[r2SCAN] TaW2C in P4/nmm: bulk modulus = 309 GPa
[r2SCAN] LuZnBe(PO4)F4 in Pmma: bulk modulus = 124 GPa